Computed values

With PW91, we obtain for a Hf substitutional on Zr (Hf_Zr) (site 1 of 2) in ordered Zr0.75Ti0.25N (space group #123) (biaxial ε_∥ = +0.75% on (001), doping level 1/12) a density of states within about 0.4 eV of the Fermi energy of 0.387 states/eV per atom.
Calculations on the (110) surface of TaRuCoAl (space group P4mm) (6.6 Å film) with MACE-MPA-0 (machine-learned potential) yield a surface energy γ of 1.98 J/m^2.